Calculated properties

[DFT-PBEsol] NbTaSiGe (Pmm2, orthorhombic), at 3 GPa: calculated energy band gap = 0.00 eV
[PBE+D3(BJ)] SnMgO2 (Imma, orthorhombic), at 4 GPa: calculated energy band gap = 1.12 eV
[r²SCANh] AlSc2N3 (Immm, orthorhombic), -3% biaxial strain in the (001) plane: calculated energy band gap = 1.30 eV
[WC] PbHgCaSe3 (P-6, hexagonal): calculated energy band gap = 0.27 eV